DFT results

| Compound | Symmetry | Method | Result |
|---|---|---|---|
| C10H14Br2Ru | P-1 | HSE06 | computed Eg (direct) 3.50 eV; computed E_gap with SO coupling 3.40 eV |
| KSr2Cd2Sb3 | Pnma | HSE06 | computed Eg (direct) 0.66 eV; computed E_gap with SO coupling 0.45 eV; computed Eg^dir (with SOC) 0.45 eV |
| BaSb2Se4 | P21/c | HSE06 | computed Eg (direct) 1.87 eV; computed E_gap with SO coupling 1.57 eV; computed Eg^dir (with SOC) 1.81 eV |
| SbP2O6F | C2/c | HSE06 | computed Eg (direct) 5.34 eV; computed E_gap with SO coupling 5.26 eV; computed Eg^dir (with SOC) 5.26 eV |
| Ba3CdPtO6 | R-3c | HSE06 | computed Eg (direct) 4.02 eV; computed E_gap with SO coupling 3.69 eV; computed Eg^dir (with SOC) 3.81 eV |
| PdSO4 | C2/c | HSE06 | computed Eg (direct) 3.16 eV; computed E_gap with SO coupling 3.14 eV |
| C6H18HgMnN4Sb2Se5 | P-1 | HSE06 | computed Eg (direct) 2.15 eV; computed E_gap with SO coupling 2.11 eV |
| Pb2Sb2S5 | Pnma | HSE06 | computed Eg (direct) 1.62 eV; computed E_gap with SO coupling 1.41 eV; computed Eg^dir (with SOC) 1.49 eV |
| RbLi6NpO6 | R-3m | HSE06 | computed Eg (direct) 3.23 eV |
| ordered Sr0.25Ca0.75O | Pm-3m | GW (G0W0 from r²SCAN) | computed Eg (direct) 6.09 eV; QP renormalization factor Z_VBM 0.77; Z(CBM) 0.84; computed E_gap with SO coupling 6.06 eV; computed Eg^dir (with SOC) 6.06 eV |
| AcZnGeH | P3m1 | HSE06 | computed Eg (direct) 1.64 eV; computed E_gap with SO coupling 0.66 eV; computed Eg^dir (with SOC) 1.58 eV |
| SrLaCrSnO6 | Pc | HSE06 | computed Eg (direct) 3.79 eV; computed E_gap with SO coupling 3.78 eV |
| CsU2O4F5 | Cmcm | HSE06 | computed Eg (direct) 4.98 eV; computed E_gap with SO coupling 4.37 eV; computed Eg^dir (with SOC) 4.37 eV |
| K6PbO5 | I4mm | HSE06 | computed Eg (direct) 2.78 eV; computed E_gap with SO coupling 2.78 eV; computed Eg^dir (with SOC) 2.78 eV |
| Nb6SI9 | P-1 | r²SCAN+rVV10 | computed Eg (direct) 0.60 eV; computed E_gap with SO coupling 0.50 eV |
| K2Zn2Be3F12 | P213 | HSE06 | computed Eg (direct) 8.31 eV; computed E_gap with SO coupling 8.24 eV |
| LaIO5 | C2/c | HSE06 | computed Eg (direct) 3.28 eV; computed E_gap with SO coupling 3.04 eV; computed Eg^dir (with SOC) 3.29 eV |
| Al2SiSe | I-42d | GW (G0W0 from r²SCAN) | computed Eg (direct) 2.25 eV; QP renormalization factor Z_VBM 0.76; Z(CBM) 0.79; computed E_gap with SO coupling 2.05 eV; computed Eg^dir (with SOC) 2.20 eV |
| SrPd4F12 | Im-3 | HSE06 | computed Eg (direct) 0.49 eV |
| SrN2I2 | C2/m | HSE06 | computed Eg (direct) 5.63 eV; computed E_gap with SO coupling 4.83 eV; computed Eg^dir (with SOC) 5.35 eV |
| Fe9Ti3O16 | P-1 | r²SCAN+U | computed Eg (direct) 1.12 eV |
| UHTeBr | R3m | HSE06 | computed Eg (direct) 0.86 eV |
| Rb6AmO6 | R-3 | HSE06 | computed Eg (direct) 2.14 eV |
| Li4RuSiO6 | C2 | r2SCAN | computed Eg (direct) 0.51 eV |